TaReSi (Pnma); r²SCAN+rVV10; density 14.55 g/cm³; energy above competing phases 101 meV/atom; cohesive energy 7.50 eV/atom; states at Fermi level 0.52 per eV per atom
corundum-type V<sub>2</sub>O<sub>3</sub>; r²SCAN+rVV10; density 5.07 g/cm³; cohesive energy 6.39 eV/atom; states at Fermi level 0.478 per eV per atom [observed: density = 4.87 g/cm³ (corundum, given as specific gravity), cohesive energy = 6.21 eV per atom (heats of formation)]
K<sub>2</sub>BaSnTe<sub>4</sub> (I-42m, no. 121); r²SCAN+rVV10; density 4.75 g/cm³; energy above competing phases 3 meV/atom; cohesive energy 3.33 eV/atom [observed: K2BaSnTe4 (cubic): density = 4.745 g/cm³ (single crystal, calculated from X-ray cell)]
AuCu3-type UGe<sub>3</sub>; r²SCAN; density 9.98 g/cm³; energy above competing phases -16 meV/atom; cohesive energy 4.59 eV/atom; states at Fermi level 0.76 per eV per atom [observed: density = 10.245 g/cm³ (Cu3Au type, X-ray)]
antiperovskite Co<sub>3</sub>ZnN; r²SCAN; density 8.25 g/cm³; energy above competing phases -22 meV/atom; cohesive energy 4.11 eV/atom; states at Fermi level 0.50 per eV per atom
Ba<sub>8</sub>PtO<sub>2</sub> (C2/m, no. 12); r²SCAN; density 3.95 g/cm³; energy above competing phases 15 meV/atom; cohesive energy 3.72 eV/atom; states at Fermi level 0.63 per eV per atom
Cu<sub>2</sub>O (Pn-3m, no. 224); r²SCAN+U; density 6.12 g/cm³; energy above competing phases -25 meV/atom [observed: density = 6.1 g/cm³ (cuprite, specific gravity)]
Ti<sub>6</sub>ON<sub>5</sub> (C2/m, no. 12); r²SCAN; density 5.41 g/cm³; energy above competing phases 3 meV/atom; cohesive energy 6.65 eV/atom; states at Fermi level 0.49 per eV per atom
FeCo<sub>7</sub> (Im-3m, no. 229); r²SCAN+rVV10; density 8.88 g/cm³; energy above competing phases 4 meV/atom; cohesive energy 5.03 eV/atom; states at Fermi level 0.83 per eV per atom
Ti<sub>3</sub>CuS (Cmcm, no. 63); r²SCAN; density 5.11 g/cm³; energy above competing phases 151 meV/atom; cohesive energy 4.81 eV/atom; states at Fermi level 0.88 per eV per atom
Sr<sub>2</sub>FeUO<sub>6</sub> (P2<sub>1</sub>/c, no. 14); r²SCAN+U; density 6.68 g/cm³; energy above competing phases 19 meV/atom
Zn2NCl (Pna21); r²SCAN+rVV10; density 4.57 g/cm³; energy above competing phases -100 meV/atom; cohesive energy 3.05 eV/atom
Heusler AgAuZn<sub>2</sub>; r²SCAN; density 11.64 g/cm³; energy above competing phases -4 meV/atom; cohesive energy 2.45 eV/atom; states at Fermi level 0.23 per eV per atom
BaSe3 (P-421m); r²SCAN+rVV10; density 5.51 g/cm³; energy above competing phases -43 meV/atom; cohesive energy 3.85 eV/atom [observed: density = 5.52 g/cm³ (BaS3 type, X-ray powder diffraction)]
Ti<sub>4</sub>ZnN<sub>2</sub> (Cmcm, no. 63); r²SCAN; density 5.51 g/cm³; energy above competing phases 16 meV/atom; cohesive energy 5.54 eV/atom; states at Fermi level 0.34 per eV per atom
Gd<sub>7</sub>Ti<sub>8</sub>O<sub>26</sub> (P1, no. 1); r²SCAN+U; density 5.90 g/cm³; energy above competing phases 74 meV/atom